Computed values

[r2SCAN+rVV10] monoclinic BaMoO₄Cl in C2/m: nearest neighbours (Mo–O) = 1.75 Å, nearest neighbours (Cl–Cl) = 2.01 Å, nearest neighbours (Ba–O) = 2.70 Å
[r2SCAN+U] KFePO4 in P21/c: nearest neighbours (P–O) = 1.51 Å, nearest neighbours (Fe–O) = 1.96 Å, nearest neighbours (K–O) = 2.66 Å
[r2SCAN+rVV10] AuSbSe3 in C2/m: nearest neighbours (Au–Se) = 2.50 Å, nearest neighbours (Sb–Se) = 2.62 Å
[r²SCAN] monoclinic Y₈FeGa₂ in C2/m: nearest neighbours (Y–Ga) = 2.94 Å, nearest neighbours (Y–Fe) = 2.96 Å
[r²SCAN] LaY2Al in P4/mmm: nearest neighbours (Y–Al) = 3.16 Å, nearest neighbours (La–La) = 3.65 Å
[r2SCAN+rVV10] trigonal TlHgIrCl₆ in P312: nearest neighbours (Ir–Cl) = 2.34 Å, nearest neighbours (Hg–Cl) = 2.69 Å, nearest neighbours (Tl–Cl) = 3.12 Å
[r²SCAN] cubic BaCaPd₄ in F-43m: nearest neighbours (Pd–Pd) = 2.76 Å, nearest neighbours (Ba–Pd) = 3.26 Å, nearest neighbours (Ca–Pd) = 3.26 Å
[r²SCAN] rock-salt KF: nearest neighbours (K–F) = 2.66 Å
[r²SCAN] BaHf15O31 in P1: nearest neighbours (Hf–O) = 1.95 Å, nearest neighbours (Ba–O) = 2.38 Å
[r2SCAN+rVV10] orthorhombic Zr₃Bi₂ in Pnma: nearest neighbours (Zr–Bi) = 2.95 Å
[r2SCAN+rVV10] orthorhombic K₃TaSe₄ in Pnma: nearest neighbours (Ta–Se) = 2.39 Å, nearest neighbours (K–Se) = 3.20 Å
[r²SCAN] Pd2PtSn4 in R-3m: nearest neighbours (Pd–Sn) = 2.68 Å, nearest neighbours (Pd–Pt) = 2.75 Å, nearest neighbours (Pt–Sn) = 2.77 Å